Q: What does PBEsol on rescaled r2SCAN geometries give for (10-10) cleavage with B occupying interstitial sites on the fracture plane in hexagonal TaN (tantalum nitride) [P-6m2, #187] (WC prototype, B coverage 2.95 nm⁻², i.e. 1 B per 4 primitive in-plane cells, charge-neutral supercell, cut through an interplanar gap of 1.70 Å, one face N-terminated and the other Ta-terminated) (remark: not checked against measurements; may be of another magnetic state)?
A: The change in rigid work of separation per B atom relative to the pure crystal is -1.77 eV, the maximum traction under rigid separation (estimated at the r2SCAN peak-traction opening) is 59.8 GPa and the relative shift of the maximum traction from the pure-crystal value, estimated at the opening of maximum traction in r2SCAN is -5.1 %.